Simulation summary

Compound & Space group & System & Method & Remark & Result & experimental value \\
\hline
ordered Na$_{3}$OBr$_{0.5}$Cl$_{0.5}$ & Fm-3m & point defect Br$_{\mathrm{Cl}}$[0], 40-atom cell, μ$_{i}$ = μ$_{i}$(pure element) & DFT-PBE & doubtful: it includes the strain energy of another functional's geometry & formation energy E$_{f}$ 0.3 eV & - \\
Ti$_{4}$CN$_{3}$ & R-3m & point defect v$_{\mathrm{C}}$[0], supercell of 32 atoms & optB88-vdW & - & near-Fermi-level density of states (DOS, window half-width ≈ 0.4 eV) 0.400 states/eV per atom & - \\
Zr$_{4}$NiPd$_{3}$Sn$_{4}$ & P-43m & - & DFT-PBE & - & hole effective mass (harmonic mean over directions) 0.544 m_0; shear modulus (VRH average) 59.39 GPa; Hill-averaged Young's modulus 152.8 GPa; maximum phonon frequency at Γ (simulation cell) 209.8 1/cm; ΔE$_{mix}$ vs. F-43m ZrNiSn and F-43m ZrPdSn 6.182 meV/atom; Poisson's ratio from the Hill-averaged bulk and shear moduli 0.286 & - \\
ordered GaSe$_{0.5}$S$_{0.5}$ & - & 2D sheet & HSE06+D3(BJ) & doubtful & CBM depth below vacuum 3.3 eV & - \\
Zr3Ga2 & P4/mbm & (100) surface, 14.5 Å film & DFT-PBE & - & workfunction 3.2 eV & - \\
ZrPt$_{2}$Se$_{2}$S$_{4}$ & - & 2D sheet & MS2 & - & conduction-band effective mass 0.86 m_0 & - \\
Li$_{3}$LaCSe & Cm & point defect As$_{\mathrm{Se}}$, 1-in-4 replacement & vdW-DF-cx & doubtful: it includes the strain energy of another functional's geometry & energy of substitution 1.9 eV & - \\
Rh2S3 & R-3c & (0001) surface, 10.6 Å film & DFT-PBEsol & - & ionisation energy 5.3 eV & - \\
vacancy-ordered double perovskite Cs2PtCl6 & Fm-3m & - & DFT-r2SCAN & - & static relative permittivity 5 & - \\
(110) ScNbSi$_{4}$ surface & F222 & 6.4 Å thick layer & DFT-PBEsol & - & workfunction 4.1 eV & - \\
HfSe2 & - & neutral Hf vacancy in a sheet, 36-atom cell & PBEsol+D3(BJ)-ATM & doubtful: the moment doesn't fit the electron count, so bands are partly filled on this k-mesh & net μ$_{spin}$ per cell 1.5 μB; highest spin moment of any atom 0.145 μB & - \\
W$_{3}$S$_{4}$Se$_{2}$ & - & point defect Sb$_{\mathrm{Se}}$ in a sheet, doped with 12.5% antimony & DFT-r2SCAN & doubtful & workfunction 5.8 eV & - \\
MnNiTe2 & R-3m & - & PET-OMat-S (machine-learned potential) & - & shear modulus (VRH average) 27.02 GPa; Hill-averaged Young's modulus 69.56 GPa; C$_{11}$ 92.39 GPa; C$_{12}$ 29.42 GPa; C$_{13}$ 44.09 GPa; C$_{33}$ 70.53 GPa & - \\
orthorhombic tridymite (silica) & C222$_{1}$ & - & PBE+D3(BJ) & doubtful: it includes the strain energy of another functional's geometry & ΔH$_{f}$ -2.7 eV/atom & SiO2 (α): formation enthalpy -910.7 kJ/mol (single crystal, 298.15 K, calorimetry) \\
ordered In$_{0.4}$Ga$_{0.4}$Al$_{0.2}$As & R3m & point defect Ga$_{\mathrm{In}}$[0] (site 1 of 2), 40-atom cell, μ$_{i}$ = μ$_{i}$(pure element) & r²SCAN+D3(BJ) & doubtful: it includes the strain energy of another functional's geometry & formation energy E$_{f}$ -0.2 eV & - \\
SnCdTe$_{2}$ & R-3m & - & DFT (LDA) & - & ΔH$_{f}$ -0.3 eV/atom & - \\